Compound & Case & Method & Remark & ¹¹⁵In nuclear quadrupole coupling constant (C_Q) [MHz] \\
\hline
a-InGaZnO$_{4}$ (cooling rate 270 K/ps) & In atom (bonded to 5 O; 3.73 Å from the defect) at an O vacancy (charge +2; the missing O was bonded to 3 In and 1 Ga; nearest metals In at 2.2 Å, In at 2.3 Å, Ga at 2.3 Å, In at 2.7 Å and In at 3.4 Å) & LAK on r2SCAN geometries & such values missed their lab check, which had only other elements; a learned potential made the glass; the structure isn't a minimum in HSE06 & -208 \\